crystal & space group & case & theory & remark & result \\
\hline
Ba2IrPtGe & P4/nmm & neutral Ir vacancy, 30-atom cell, from the pure elements & rev-vdW-DF2 & doubtful: it includes the strain energy of another functional's geometry & ΔE$_{f}$ 0.85 eV \\
Sc3SiSe & P21/m & (100) surface, 14.9 Å film & HSE & - & near-Fermi-level density of states (DOS, window half-width ≈ 0.2 eV) 0.481 states/eV per atom \\